Q: What does DFT-PBEsol give for Cd<sub>2</sub>Ba<sub>4</sub>Sb<sub>3</sub>P (Cm) (lattice parameters set to Ba<sub>4</sub>Zn<sub>2</sub>Sb<sub>3</sub>P values)?
A: The lowest optical phonon at the zone centre (negative if imaginary) is 45.71 cm⁻¹.

Q: What does vdW-DF3-opt1 give for Sr<sub>2</sub>AuAs (strontium gold arsenide) (R-3m)?
A: The lowest optical phonon at the zone centre (negative if imaginary) is 67.48 cm⁻¹.

Q: What does HSE12s give for rhombohedral Bi (R-3m) (+3% uniaxial strain along [1-100], other dimensions held)?
A: The lowest optical phonon at the zone centre (negative if imaginary) is 86.40 cm⁻¹.

Task: estimate the rVV10 result for As<sub>4</sub>Se<sub>5</sub> (P2<sub>1</sub>/m).
Answer: lowest optical phonon at the zone centre (negative if imaginary) 17.76 cm⁻¹

Q: What does PET-OMAD-S (machine-learned potential) give for SrAu<sub>5</sub> intermetallic (F-43m)?
A: The lowest optical phonon at the zone centre (negative if imaginary) is 38.23 cm⁻¹.

Task: estimate the hybrid DFT (HSE06) result for Sc2HfLi (P4/mmm).
Answer: lowest optical phonon at the zone centre (negative if imaginary) 124.2 cm⁻¹

Task: estimate the DFT-PBEsol result for hexagonal CoMnGe (P6<sub>3</sub>/mmc) ((10-10) in-plane biaxial strain of +2.4%).
Answer: lowest optical phonon at the zone centre (negative if imaginary) 101.5 cm⁻¹

Q: What does DFT-PBEsol give for Ca<sub>3</sub>PbS<sub>4</sub> (calcium lead sulfide) (P4/mmm) (8 GPa)?
A: The lowest optical phonon at the zone centre (negative if imaginary) is 47.25 cm⁻¹.

Task: estimate the DFT-PBEsol result for InCu<sub>2</sub>BS<sub>4</sub> (I-4).
Answer: lowest optical phonon at the zone centre (negative if imaginary) 75.90 cm⁻¹, mean lattice thermal conductivity at 300 K 4.865 W/(m K), lattice thermal conductivity across the c axis at 300 K 4.867 W/(m K), lattice thermal conductivity along the c axis at 300 K 4.863 W/(m K) and mean lattice thermal conductivity at 300 K with a single isotope of each element 4.907 W/(m K)

Task: estimate the r2SCAN+rVV10 result for SnSb<sub>2</sub>S<sub>2</sub>Te<sub>2</sub> (R3m).
Answer: lowest optical phonon at the zone centre (negative if imaginary) 22.36 cm⁻¹

Q: What does PET-OMat-S+D3(BJ) (machine-learned potential) give for Hg<sub>2</sub>Ge<sub>2</sub>P<sub>3</sub>Sb (C2) (lattice parameters set to Cd<sub>2</sub>Ge<sub>2</sub>P<sub>3</sub>Sb values)?
A: The lowest optical phonon at the zone centre (negative if imaginary) is 30.74 cm⁻¹.

Task: estimate the hybrid DFT (HSE06) result for Sc<sub>2</sub>CrAuC (scandium chromium gold carbide) (P4/mmm) (4 GPa).
Answer: lowest optical phonon at the zone centre (negative if imaginary) 85.49 cm⁻¹